Calculated properties

formula; symmetry; functional; result
Tl2InI3; Immm; r2SCAN+rVV10; "V_zz at the Tl nucleus -0.136 ×10²¹ V/m²; Tl-site field-gradient asymmetry parameter 0.65; V_zz at the In nucleus 0.138 ×10²¹ V/m²; In-site field-gradient asymmetry parameter 0.75; magnitude of the In quadrupole coupling constant 2.57 MHz; maximum indium nuclear quadrupole resonance (NQR) frequency 0.408 MHz"
C12H8N6O2S; C2/c; r2SCAN+rVV10; "V_zz at the O nucleus 11.2 ×10²¹ V/m²; O-site field-gradient asymmetry parameter 0.14; magnitude of the O quadrupole coupling constant 6.92 MHz; maximum oxygen nuclear quadrupole resonance (NQR) frequency 2.07 MHz; V_zz at the S nucleus -7.73 ×10²¹ V/m²; S-site field-gradient asymmetry parameter 0.57"